Calculated properties

Crystal, Space group, System, Theory, Remark, Result
alpha-Sn, Fd-3m, biaxially strained by +2% in the (111) plane, r2SCAN, -, "near-Fermi-level density of states (DOS, window half-width ≈ 0.2 eV) 0.052 states/eV per atom; energy relative to the unstrained structure 7.716 meV per atom; avg. in-plane stress (+ = tension) 1.704 GPa"
Ti2Ta2C3, C2/m, -, HSE06, -, "near-Fermi-level density of states (DOS, window half-width ≈ 0.2 eV) 0.236 states/eV per atom; G_Hill 155.1 GPa; aggregate Young's modulus Y (VRH) 383.9 GPa; polycrystalline Poisson's ratio ν (Hill average) 0.237; longitudinal wave speed cL in a polycrystal 6.766 km s⁻¹; transverse sound velocity vt of the polycrystalline aggregate 3.970 km s⁻¹"
CaMg2Pt2, I4/mmm, -, LDA, -, "near-Fermi-level density of states (DOS, window half-width ≈ 0.2 eV) 0.351 states/eV per atom"
Al4NAs3, Amm2, biaxially strained by +2% in the (010) plane, PBEsol, "doubtful: the average over energy may be far from the value at the Fermi level itself, and can even change the other way", "near-Fermi-level density of states (DOS, window half-width ≈ 0.2 eV) 0.139 states/eV per atom"
FeSi2, P4/mmm, -, LAK, -, "near-Fermi-level density of states (DOS, window half-width ≈ 0.2 eV) 0.377 states/eV per atom; average Fermi velocity 2.617 10⁵ m/s"
Ti3Mo, Cmcm, -, PBEsol, -, "near-Fermi-level density of states (DOS, window half-width ≈ 0.2 eV) 1.424 states/eV per atom; G_Hill 33.90 GPa; aggregate Young's modulus Y (VRH) 94.29 GPa; polycrystalline Poisson's ratio ν (Hill average) 0.391; longitudinal wave speed cL in a polycrystal 5.503 km s⁻¹; transverse sound velocity vt of the polycrystalline aggregate 2.329 km s⁻¹"
LaIn2, Fd-3m, -, r2SCAN+SOC, -, "near-Fermi-level density of states (DOS, window half-width ≈ 0.2 eV) 0.574 states/eV per atom"
Au2Ni3AgIn2, C222, -, optB88-vdW, -, "near-Fermi-level density of states (DOS, window half-width ≈ 0.2 eV) 0.540 states/eV per atom"
Hf2TiN2, R-3m, -, LDA, "doubtful: the average over energy may be far from the value at the Fermi level itself, and can even change the other way", "near-Fermi-level density of states (DOS, window half-width ≈ 0.2 eV) 0.529 states/eV per atom"
HgPbSn2Te4, P2/m, -, BEEF-vdW, -, "near-Fermi-level density of states (DOS, window half-width ≈ 0.2 eV) 0.338 states/eV per atom"
LaNiO3, Imma, [010]–[001] shear strain: +0.75%, optB88-vdW, -, "near-Fermi-level density of states (DOS, window half-width ≈ 0.2 eV) 0.312 states/eV per atom"
Fe2Pd3Cu, P4/mmm, on the lattice of Fe2Pd3Au, LDA, -, "near-Fermi-level density of states (DOS, window half-width ≈ 0.2 eV) 0.751 states/eV per atom; degree of spin polarisation around EF -54.58 %; largest local magnetic moment (spin contribution) 3.179 μB"
HfAuZn2, F-43m, constrained to the HfPdZn2 lattice, r2SCAN, -, "near-Fermi-level density of states (DOS, window half-width ≈ 0.2 eV) 0.296 states/eV per atom; average Fermi velocity 7.702 10⁵ m/s; intraband plasma frequency ωp (isotropic average) 5.697 eV; direction-averaged ρλ 12.83 10⁻¹⁶ Ω m²"
ZrV4Mo3, P4/mmm, -, optB88-vdW, -, "near-Fermi-level density of states (DOS, window half-width ≈ 0.2 eV) 1.239 states/eV per atom"
PdPt3Zn4, P4/mmm, -, PBEsol, -, "near-Fermi-level density of states (DOS, window half-width ≈ 0.2 eV) 0.199 states/eV per atom; G_Hill 67.94 GPa; aggregate Young's modulus Y (VRH) 182.5 GPa; C11 310.7 GPa; C12 108.5 GPa; C13 172.4 GPa"
YZn2Ga, Amm2, -, r2SCAN, -, "near-Fermi-level density of states (DOS, window half-width ≈ 0.2 eV) 0.314 states/eV per atom"